{"compound": "o-hafnium(IV) oxide", "space_group": "Pca2_1, #29", "system": "In_Hf, charge -2, spin 1/2, about C1 symmetry, nucleus: O with 3 Hf at 2.05 to 2.14 Å, 2.55 Å from the atom with the most spin", "method": "PBEsol on HSE06 geometries", "remark": "this charge is never the stable one; the electron may be partly the host's own", "isotropic ¹⁷O hyperfine coupling a [MHz]": -54.5, "axial ¹⁷O hyperfine coupling b (A∥ = a + 2b) [MHz]": -3.37, "quadrupole coupling eQVzz/h of ¹⁷O [MHz]": -1.06, "net spin on the atom (in its Voronoi cell) [electrons]": 0.050}
{"compound": "theta-aluminum(III) oxide", "space_group": "C2/m, #12", "system": "(Si_Al + Hf_Al) complex, charge -1, spin 1/2, on the Al site with 4 O at a mean 1.77 Å and the Al site with 6 O at a mean 1.93 Å, about Cs symmetry, nucleus: O with 4 Al at 1.81 to 1.99 Å, 4.21 Å from the atom with the most spin, mean of 2 alike", "method": "r²SCAN on HSE06 geometries", "remark": "in a test radical the isotropic part was over 25% off the all-electron value", "isotropic ¹⁷O hyperfine coupling a [MHz]": -21.8, "axial ¹⁷O hyperfine coupling b (A∥ = a + 2b) [MHz]": -2.13}
{"compound": "monoclinic ZrO2", "space_group": "P21/c", "system": "Sc on Zr's site next to Ti on Zr's site, charge 0, spin 1/2, about C1 symmetry, nucleus: O with 2 Zr at 2.05 to 2.07 Å and 1 Sc at 2.12 Å, 2.69 Å from the atom with the most spin", "method": "r²SCAN on HSE06 geometries", "remark": "a lower, rearranged state exists; in a test radical the isotropic part was over 25% off the all-electron value", "isotropic ¹⁷O hyperfine coupling a [MHz]": -13.2, "axial ¹⁷O hyperfine coupling b (A∥ = a + 2b) [MHz]": -13.2}